With HSE06 hybrid DFT, we obtain for diffusion of interstitial Na in rhombohedral LiTaO3 [R3c, No. 161] (rhombohedral, q = +1) a migration barrier (in all three dimensions) of 2.28 eV. With HSE06 on a learned potential's paths, we obtain for Mg vacancy (V(Mg)) diffusion in monoclinic Mg2C3 [C2/m, No. 12] (ion charge: 2, path: the easiest) a migration barrier of 0.93 eV. With HSE06 hybrid DFT, we obtain for Al migration by the interstitial mechanism in GaP [F-43m] (zinc-blende, charge +3) a migration barrier (in all three dimensions) of 1.21 eV. Calculations on Ti migration by the interstitial mechanism in ZnSe (zinc-blende, charge +1, unpaired electrons: 3) with RPA+ on HSE06's orbitals (remark: The search reached its limit of time before it had tried every likely hop, so a lower path is likelier than usual; If the spin changes on the way, to 1 unpaired electrons, the barrier in r2SCAN could be as low as 1.28 eV; In earlier runs, with structures that HSE06 relaxed itself, its barrier was 1.68 eV, so r2SCAN's may not suit this or the later methods; this method missed its lab check) yield a migration barrier (in all three dimensions) of 1.47 eV. Calculations on diffusion of interstitial Be in cubic InP [F-43m, No. 216] (zinc-blende, q = +2) with HSE06 hybrid DFT yield a migration barrier (in all three dimensions) of 1.08 eV. Calculations on diffusion of interstitial Co in BN (zinc-blende, q = 0, unpaired electrons: 1) with r2SCAN meta-GGA (remark: this method missed its lab check) yield a migration barrier (in all three dimensions) of 0.86 eV. With r2SCAN meta-GGA, we obtain for diffusion of interstitial Ni in trigonal La2O3 [P-3m1, No. 164] (hexagonal, q = 0) a migration barrier (within the (0 0 1) plane) of 0.67 eV and a upper bound on the migration barrier (in all three dimensions) of 0.98 eV. With CCSD(T) embedded in RPA+, we obtain for diffusion of interstitial Be in SiGe (ordered zinc-blende, q = +2) (remark: In this method r2SCAN's two structures are level within 0.03 eV, so they probably aren't its own minimum and saddle, and its own barrier may be higher; The region's orbitals weren't clearly set apart from the rest in both structures, so the two regions may not be alike; The program warned of embedding_orbital_count_uncertain) a migration barrier (in all three dimensions) of 0.03 eV. With RPA+ on HSE06's orbitals, we obtain for F migration by the interstitial mechanism in WS2 (bulk 2H, charge -1) (remark: r2SCAN's barrier changed by -0.12 eV from the smaller supercell to the larger, so it may not be converged in the cell's size; The program warned of gap_may_close; this method missed its lab check) a migration barrier (within the (0 0 1) plane) of 1.35 eV. With r2SCAN meta-GGA, we obtain for Mn migration by the interstitial mechanism in TiO2 (rutile, charge +3, unpaired electrons: 4) (remark: this method missed its lab check) a migration barrier (along [0 0 1]) of 0.57 eV. Calculations on Ni migration by the interstitial mechanism in HfO2 (polar orthorhombic, charge 0) with RPA+ on r2SCAN's orbitals (remark: this method missed its lab check) yield a migration barrier (along [0 0 1]) of 1.00 eV. With r2SCAN on a learned potential's paths, we obtain for diffusion of interstitial Al in orthorhombic YAl [Cmcm, No. 63] (path: the easiest) a migration barrier of 0.89 eV. Calculations on diffusion of interstitial Al in C (diamond-cubic, q = +1) with r2SCAN meta-GGA yield a migration barrier (in all three dimensions) of 0.46 eV. Calculations on diffusion of interstitial Au in cubic Si [Fd-3m, No. 227] (diamond-cubic, q = +1) with r2SCAN meta-GGA yield a migration barrier (in all three dimensions) of 0.16 eV. With HSE06 hybrid DFT, we obtain for Sn migration by the interstitial mechanism in Ge (diamond-cubic, charge 0) (remark: The lowest form's or the saddle's largest moves, in the smaller cell and then in HSE06, add up to over 0.8 Å, so HSE06's value is less sure) a migration barrier (in all three dimensions) of 0.99 eV. With r2SCAN on a learned potential's paths, we obtain for Na vacancy (V(Na)) diffusion in weberite (Na2MgAlF7) (ion charge: 1, path: the easiest) a migration barrier of 0.38 eV.